{"compound": "Nb₅Se₄", "space_group": "I4/m, No. 87", "method": "PET-MAD-S 1.6 (machine-learned potential)", "average volume per atom [Å³/atom]": 19}
{"compound": "NaZrS₂(112̄0) surface", "space_group": "R3̄m, No. 166", "system": "5.4 Å thick", "method": "r2SCAN+SOC", "remark": "doubtful", "workfunction [eV]": 3.5}
{"compound": "Mg₄ZnGa(110) surface", "space_group": "P4/mmm, No. 123", "system": "4.6 Å thick", "method": "PBEsol", "D(E) averaged from about 0.2 eV below to about 0.2 eV above EF [states/eV per atom]": 0.446}
{"compound": "CaPd2InGa", "system": "(100) film, about 9 Å thick (on the ordered crystal's own axes)", "method": "r²SCAN", "D(E) averaged from about 0.2 eV below to about 0.2 eV above EF [states/eV per atom]": 0.470}